Relaxed structures from a DFT study of an O vacancy near the interface of nitrided SiO2 on Si(001)

They can include metastable forms and reference structures, such as a clean host or a free molecule. Learned potentials proposed many of the starting structures, and made any amorphous part.

A periodic cell (H10N18O157Si338), relaxed in HSE06:
523
Lattice="12.1738 12.1738 0 -12.1738 12.1738 0 0.1774 0.0424 29.7856" pbc="T T T"
O 0.743 5.747 0.163
O -7.298 9.834 0.189
O 4.877 9.839 0.182
O 0.74 17.919 0.163
Si -1.471 11.727 0.34
Si 10.702 11.732 0.341
O -4.955 14.763 0.337
O 7.218 14.756 0.328
Si -10.556 12.465 0.381
Si 1.61 12.467 0.374
Si 4.027 5.377 0.582
Si -1.4 7.879 0.62
Si -5.803 10.359 0.622
Si 6.37 10.373 0.619
Si -3.406 15.217 0.575
Si 8.763 15.221 0.566
Si 4.022 17.549 0.577
Si -1.403 20.052 0.621
O 1.294 3.394 0.663
Si -3.669 6.979 0.743
Si -8.748 9.271 0.73
Si 3.428 9.273 0.726
Si -6.387 14.084 0.685
Si 5.781 14.085 0.676
O 1.291 15.565 0.66
Si -3.674 19.16 0.75
Si 0.075 6.333 1.58
Si 0.074 18.507 1.581
Si 9.795 13.437 1.747
Si 1.413 2.2 1.773
Si -1.231 9.88 1.823
Si -2.379 13.43 1.751
Si 1.409 14.373 1.771
Si -1.232 22.055 1.819
Si -3.559 4.955 1.909
Si 3.757 7.29 1.894
Si -4.822 8.632 1.906
Si 7.352 8.644 1.907
Si -7.316 15.833 1.924
Si 4.857 15.833 1.919
Si -3.558 17.131 1.909
Si 3.754 19.461 1.894
Si -9.751 10.93 1.971
Si 2.421 10.932 1.965
Si -6.067 12.204 2.017
Si 6.101 12.21 2.018
Si -0.532 1.843 3.118
Si -1.613 5.44 3.109
Si 1.839 6.758 3.142
Si -0.533 14.015 3.121
Si -1.613 17.616 3.111
Si 1.837 18.931 3.142
Si -4.145 12.788 3.232
Si 8.028 12.792 3.227
Si -5.434 16.497 3.217
Si 6.737 16.495 3.215
Si -6.614 7.916 3.253
Si 5.561 7.921 3.253
Si -3.011 9.284 3.252
Si 9.165 9.287 3.253
Si 0.598 10.304 3.255
Si -7.935 11.639 3.309
Si 4.235 11.64 3.308
Si -9.092 15.141 3.27
Si 3.081 15.14 3.266
Si 0.596 22.478 3.254
Si 0.035 0.025 4.54
Si -1.116 3.65 4.539
Si 2.432 4.885 4.499
Si -2.319 7.329 4.455
Si 0.035 12.198 4.544
Si -4.795 14.648 4.548
Si 7.379 14.647 4.547
Si -1.118 15.824 4.54
Si 2.431 17.058 4.497
Si -2.319 19.506 4.457
Si -6.025 6.106 4.613
Si 1.25 8.509 4.599
Si -7.276 9.758 4.578
Si 4.898 9.76 4.578
Si -6.023 18.284 4.614
Si 1.249 20.684 4.6
Si -3.599 11.025 4.672
Si 8.577 11.029 4.67
Si -8.472 13.416 4.702
Si 3.701 13.417 4.702
Si -2.966 3.083 5.901
Si 0.664 4.281 5.926
Si 4.271 5.492 5.892
Si -4.148 6.726 5.879
Si -0.576 7.922 5.93
Si -9.088 9.137 5.939
Si 3.087 9.135 5.937
Si 6.721 10.382 5.949
Si -2.969 15.257 5.904
Si 0.664 16.455 5.924
Si 4.27 17.665 5.892
Si -4.146 18.902 5.884
Si -0.575 20.098 5.931
Si -5.455 10.382 5.952
Si -1.749 11.613 5.972
Si 10.429 11.615 5.969
Si -10.339 12.797 5.964
Si 1.836 12.795 5.965
Si -6.601 14.036 5.961
Si 5.574 14.033 5.961
Si 1.261 2.472 7.303
Si -3.573 4.912 7.271
Si 0.045 6.105 7.286
Si 3.691 7.304 7.286
Si -4.803 8.536 7.264
Si 7.375 8.541 7.269
Si -1.159 9.755 7.297
Si -9.706 10.961 7.295
Si 2.471 10.957 7.294
Si -6.039 12.2 7.318
Si 6.141 12.198 7.318
Si -2.376 13.446 7.297
Si 9.806 13.446 7.294
Si 1.261 14.646 7.299
Si -7.26 15.867 7.285
Si 4.917 15.867 7.283
Si -3.575 17.086 7.274
Si 0.045 18.28 7.285
Si 3.691 19.478 7.286
Si -1.155 21.933 7.298
Si -6.638 7.919 8.627
Si 5.535 7.917 8.626
Si -2.997 9.154 8.645
Si 9.184 9.163 8.649
Si -7.883 11.589 8.649
Si 4.298 11.58 8.648
Si -4.2 12.812 8.65
Si 7.986 12.809 8.643
Si 3.093 15.249 8.65
Si -5.426 16.492 8.631
Si 6.752 16.491 8.628
Si -0.556 1.875 8.666
Si 3.091 3.076 8.656
Si -1.767 5.518 8.656
Si 1.868 6.71 8.656
Si 0.667 10.34 8.664
Si -0.557 14.048 8.659
Si -1.766 17.696 8.655
Si 1.868 18.887 8.656
Si 0.666 22.52 8.67
Si 0.062 0.024 9.992
Si -1.144 3.71 10.014
Si 2.502 4.906 10.033
Si -6.024 6.125 10.027
Si 6.145 6.126 10.029
Si -2.389 7.338 10.025
Si 1.258 8.517 10.039
Si -7.284 9.743 9.986
Si 4.899 9.736 9.992
Si -3.605 10.976 10.001
Si 8.586 10.988 10.01
Si 0.06 12.193 9.977
Si -8.498 13.414 10.001
Si 3.684 13.411 9.988
Si 7.37 14.648 9.967
Si -4.822 14.651 9.979
Si -1.145 15.883 10.006
Si 2.503 17.08 10.027
Si -2.386 19.517 10.024
Si 1.257 20.695 10.041
Si -2.981 3.1 11.329
Si -5.459 10.36 11.325
Si 6.733 10.357 11.324
Si -1.754 11.578 11.326
Si -6.666 14.044 11.321
Si 5.528 14.034 11.294
Si -2.983 15.274 11.318
Si 0.679 4.294 11.391
Si 4.319 5.546 11.413
Si -4.201 6.723 11.405
Si -0.577 7.935 11.407
Si 3.081 9.127 11.396
Si 10.429 11.594 11.357
Si -10.308 12.794 11.382
Si 1.87 12.788 11.358
Si 0.679 16.468 11.383
Si 4.322 17.722 11.405
Si -4.202 18.901 11.397
Si -0.577 20.117 11.412
Si 3.079 21.312 11.396
Si -6.105 12.193 12.64
Si 6.083 12.191 12.626
Si -2.339 13.439 12.613
Si 1.306 2.461 12.736
Si -4.854 8.566 12.726
Si 7.345 8.569 12.732
Si -1.18 9.788 12.747
Si 2.424 10.951 12.736
Si 9.853 13.463 12.652
Si 1.309 14.623 12.71
Si -7.223 15.864 12.713
Si 4.982 15.855 12.673
Si -3.586 17.05 12.738
Si -3.581 4.873 12.754
Si 0.039 6.1 12.763
Si 3.702 7.357 12.834
Si -9.754 10.951 12.755
Si 0.037 18.274 12.756
Si 3.701 19.54 12.823
Si -1.172 21.966 12.768
Si -4.217 12.842 13.844
Si 7.96 12.839 13.845
Si -7.915 11.574 14.049
Si 4.271 11.567 14.026
Si -0.53 13.994 14.03
Si 3.187 15.234 14.013
Si -0.515 1.867 14.092
Si 3.149 3.088 14.078
Si -1.752 5.42 14.143
Si -3.036 9.204 14.061
Si 9.16 9.19 14.094
Si -5.4 16.424 14.098
Si 6.766 16.426 14.104
Si -1.763 17.596 14.126
Si 1.82 18.918 14.143
Si 1.815 6.736 14.161
Si -6.616 7.989 14.187
Si 5.572 7.996 14.173
Si 0.612 10.37 14.173
Si 0.611 22.55 14.207
Si -2.425 7.314 15.326
Si -3.648 11.138 15.29
Si 8.53 11.139 15.298
Si 7.412 14.535 15.345
Si -8.431 13.413 15.403
Si 3.761 13.404 15.373
Si -4.766 14.534 15.352
Si 2.515 17.021 15.356
Si -5.992 18.241 15.448
Si -2.39 19.473 15.373
Si 2.461 4.869 15.458
Si -7.219 9.889 15.548
Si 4.959 9.889 15.533
Si 0.014 12.232 15.514
Si 12.193 12.253 15.548
Si -1.136 15.738 15.482
Si 6.15 18.227 15.477
Si -1.088 3.623 15.581
Si 1.173 8.545 15.577
Si 1.176 20.709 15.599
Si 5.764 13.448 16.61
Si -6.415 13.451 16.616
Si 4.202 5.848 16.672
Si -4.262 6.982 16.7
Si -5.55 11.219 16.682
Si 6.622 11.213 16.682
Si -2.055 12.168 16.679
Si 10.111 12.187 16.688
Si 1.867 13.09 16.729
Si -2.81 14.571 16.663
Si 9.365 14.598 16.662
Si 0.876 16.036 16.696
Si 4.161 18.002 16.712
Si -4.25 19.148 16.716
Si -0.846 8.142 16.799
Si 3.186 8.901 16.788
H -1.407 9.519 16.845
Si -10.312 13.117 16.783
Si 3.185 21.072 16.806
Si -0.802 20.255 16.881
H -1.388 21.624 16.941
Si 0.876 3.943 16.967
O 3.723 7.375 16.994
O -4.954 8.485 17.004
O 7.227 8.477 17.012
O 3.706 19.539 17.011
O 1.391 14.575 17.263
O 1.404 2.413 17.364
O -9.847 12.148 18.024
O 2.327 12.146 17.992
H -6.574 14.01 17.984
H 5.584 14.01 17.974
O 0.72 17.053 17.956
O -3.153 15.366 18.098
O 8.98 15.385 18.09
O 4.351 5.191 18.157
N -2.198 11.325 18.226
N 9.958 11.342 18.23
O 4.223 17.348 18.207
N -4.977 10.795 18.338
N 7.18 10.786 18.343
N 3.015 9.483 18.433
O 0.431 10.453 18.357
O 0.417 22.638 18.386
Si -5.137 9.094 18.51
Si 7.026 9.084 18.517
N -9.164 9.489 18.45
Si -10.222 10.792 18.83
Si 1.964 10.789 18.807
Si -3.766 6.671 18.986
O -6.606 8.742 19.043
O 5.56 8.712 19.043
Si -3.775 18.841 19.013
Si -0.988 7.42 19.102
Si -3.685 11.649 19.079
Si 8.467 11.654 19.079
Si 0.839 5.029 19.151
Si -0.962 10.534 19.177
Si -0.997 19.63 19.232
Si -0.983 22.741 19.195
O 0.436 6.62 19.268
O -3.964 13.248 19.283
O 8.176 13.253 19.262
O -4.044 8.259 19.39
O 8.121 8.258 19.403
O -5.011 5.806 19.523
Si -3.793 14.851 19.499
Si 8.356 14.853 19.488
Si 0.835 17.392 19.529
O -5.03 17.987 19.543
Si 3.806 5.557 19.643
N -2.216 6.18 19.595
Si -8.104 8.74 19.615
Si 4.054 8.703 19.598
Si 3.806 17.768 19.722
N -2.232 18.364 19.663
O 0.414 18.956 19.711
O 2.325 4.898 19.813
O 3.678 7.153 19.904
O -5.269 15.437 19.872
O 6.888 15.439 19.891
O 3.711 19.368 19.939
O -0.32 4.249 19.996
N -1.158 8.943 20.004
N -1.22 21.183 20.041
O 2.338 17.159 20.067
O -0.293 16.507 20.279
O -10.209 11.024 20.427
O 1.979 11.027 20.402
O -0.815 11.647 20.366
O 11.336 11.689 20.376
Si -5.654 16.877 20.525
Si 6.545 16.893 20.534
Si -1.768 4.744 20.576
O 4.915 4.889 20.629
O -3.395 11.119 20.588
O 8.756 11.146 20.595
Si -1.811 16.954 20.69
O 4.949 17.101 20.66
N -2.786 3.283 20.756
N -2.779 15.452 20.785
O -8.134 9.613 20.984
O 4.016 9.565 20.975
Si -2.066 11.633 21.396
Si 10.082 11.668 21.402
Si 2.911 10.551 21.635
Si -1.418 8.96 21.745
Si -9.26 10.57 21.652
Si -1.442 21.191 21.78
O -4.881 17.132 21.929
O 7.329 17.16 21.929
O -1.53 5.277 22.106
O -2.317 13.038 22.055
O 9.827 13.069 22.059
O -2.731 8.152 22.227
O -1.687 17.484 22.236
O -8.699 11.93 22.313
O 3.488 11.905 22.297
Si -2.841 14.537 22.29
Si 9.302 14.567 22.275
O -2.739 20.359 22.253
O -1.673 10.442 22.383
O 10.47 10.496 22.414
O -0.119 8.434 22.56
O -0.133 20.664 22.574
O 2.145 9.705 22.763
O 2.165 21.88 22.779
O -4.298 14.371 23.021
O 7.845 14.39 23.006
O -6.333 12.684 23.07
O 5.841 12.666 23.07
O -1.8 3.005 23.298
O -1.765 15.146 23.314
Si -5.131 5.641 23.378
Si -5.139 17.804 23.374
Si -1.152 4.467 23.461
O 5.438 5.54 23.47
O -4.716 7.197 23.537
Si -1.183 16.632 23.524
O 5.446 17.723 23.46
O -4.731 19.364 23.521
O 0.446 4.381 23.616
Si 0.93 9.092 23.608
Si -7.861 12.479 23.566
Si 4.309 12.464 23.556
O 0.424 16.608 23.618
Si 0.934 21.289 23.618
Si -3.415 8.158 23.707
Si -3.434 20.326 23.724
O 2.895 5.25 24.026
Si -5.184 13.388 23.974
Si 6.985 13.388 23.965
O 2.896 17.432 24.01
O -8.324 13.922 24.171
O 3.845 13.911 24.153
O -3.784 9.637 24.291
O 8.38 9.629 24.319
O -4.4 4.762 24.526
O 0.342 10.259 24.546
O -4.394 16.936 24.523
Si 4.375 5.428 24.646
O 1.396 7.906 24.598
O -4.273 12.222 24.569
O 7.915 12.232 24.554
Si 4.376 17.603 24.633
O 1.39 20.09 24.597
O 0.359 22.458 24.561
Si 1.577 4.63 24.727
H -2.486 7.547 24.65
O -7.983 11.378 24.747
O 4.17 11.373 24.743
Si 1.576 16.823 24.718
H -2.519 19.69 24.666
O -1.823 5.067 24.8
O -1.818 17.173 24.901
O -1.899 11.43 25.076
O 10.274 11.429 25.093
Si -3.451 10.978 25.153
Si 8.719 10.983 25.158
O -5.984 14.127 25.215
O 6.181 14.117 25.21
Si -7.539 14.623 25.436
Si 4.625 14.617 25.42
O 4.533 6.775 25.523
O -7.504 16.244 25.477
O 4.666 16.237 25.452
O 4.539 18.943 25.519
O 1.905 3.298 25.569
Si -3.181 4.652 25.593
O 1.896 15.482 25.55
Si -3.216 16.798 25.633
Si -0.525 10.903 25.73
Si -0.524 23.082 25.745
O 1.071 5.644 25.855
O -6.808 9.375 25.92
O 5.356 9.38 25.919
O 1.099 17.831 25.863
Si 0.877 7.216 25.966
Si 0.88 19.399 25.967
Si -7.805 10.643 26.157
Si 4.353 10.643 26.155
O 9.109 15.347 26.242
O -0.688 7.419 26.259
O -3.139 15.313 26.269
O -0.688 19.586 26.256
Si -6.909 7.848 26.486
Si 5.26 7.854 26.487
O -11.847 12.045 26.504
O 0.33 12.041 26.485
O -9.187 9.998 26.72
O 2.975 9.992 26.721
O -3.81 10.764 26.713
O 8.349 10.778 26.718
O -3.433 5.676 26.795
O -5.439 7.348 26.849
O 6.731 7.359 26.847
O -3.476 17.825 26.83
O -0.919 9.865 26.895
N -8.379 14.224 26.911
N 3.78 14.225 26.895
O -0.917 22.031 26.899
Si 2.307 2.929 27.092
Si 2.293 15.105 27.076
O 1.689 7.773 27.231
O 1.683 19.967 27.233
O -2.965 8.2 27.278
Si -1.367 8.399 27.341
O -7.329 11.745 27.262
O 4.83 11.748 27.257
O -2.966 20.36 27.269
Si -1.37 20.564 27.338
Si -4.013 6.995 27.493
O -1.377 13.673 27.479
O 10.818 13.701 27.5
Si -4.026 19.169 27.502
Si -2.783 14.44 27.596
Si 9.412 14.469 27.581
O 1.178 2 27.73
Si 2.858 8.729 27.738
O 1.155 14.18 27.706
Si 2.863 20.909 27.737
Si 0.073 0.847 27.772
O 4.28 7.941 27.774
Si 0.063 13.014 27.755
N 8.249 13.248 27.831
H -4.904 13.515 27.808
H 7.285 13.545 27.755
O 4.279 20.111 27.769
N -3.94 13.218 27.865
O 2.34 4.231 28.079
Si -3.727 11.546 28.13
Si 8.447 11.575 28.125
Si -7.957 13.022 28.062
Si 4.206 13.029 28.053
O 2.331 16.4 28.073
O -2.651 3.329 28.842
O -0.837 8.106 28.823
O -0.845 20.269 28.822
O -2.307 11.333 28.905
O 9.868 11.358 28.898
O -2.641 15.477 28.85
O -4.866 10.85 29.044
O -9.217 12.602 28.993
O 2.945 12.614 28.984
O -6.821 13.651 29.027
O 5.342 13.658 29.018
O -4.187 6.735 29.064
O 7.308 10.895 29.052
O -4.204 18.932 29.075
H 5.108 5.622 29.206
O 2.567 9.181 29.247
H 5.104 17.797 29.203
O 2.571 21.359 29.247
N 0.21 12.29 29.345
N 0.216 0.116 29.357
Si 2.089 4.685 29.632
Si 2.084 16.856 29.627
